Simulation summary

formula; symmetry; theory; result
Mo3ZrSe8; P-3m1; DFT (LDA); density of states within about 0.4 eV of the Fermi level 0.584 states/eV per atom
Nb₄Pt; #87; HSE12s; density of states within about 0.4 eV of the Fermi level 0.692 states/eV per atom
Ir₂PtNiAl₂; #99; DFT (LDA); density of states within about 0.4 eV of the Fermi level 0.758 states/eV per atom
ZnCd₃Zr₄Bi₄; #107; r2SCAN+SOC; density of states within about 0.4 eV of the Fermi level 0.469 states/eV per atom
Au₂CdGeTe₄; #82; DFT-r2SCAN; "density of states within about 0.4 eV of the Fermi level 0.141 states/eV per atom; highest zone-centre vibration of the computed cell 203.2 cm⁻¹"
Ni₃SnN; #221; DFT (LDA); density of states within about 0.4 eV of the Fermi level 0.650 states/eV per atom
TaCo2Ga; I4/mmm; DFT-r2SCAN; "density of states within about 0.4 eV of the Fermi level 0.219 states/eV per atom; spin polarisation near the Fermi level 87.46 %; largest spin moment on one atom 1.153 μB"
W₂ZnO₄; #227; MS-B86bl; density of states within about 0.4 eV of the Fermi level 0.393 states/eV per atom
Al₃BP₃Sb; #25; HSE03+SOC; density of states within about 0.4 eV of the Fermi level 0.047 states/eV per atom
Mg2TaAlB8; P6/mmm; AM05; density of states within about 0.4 eV of the Fermi level 0.151 states/eV per atom
Y6InAgZn4; I4/mmm; DFT-r2SCAN; density of states within about 0.4 eV of the Fermi level 0.729 states/eV per atom
ScPt2Zn; Fmmm; optB86b-vdW; density of states within about 0.4 eV of the Fermi level 0.316 states/eV per atom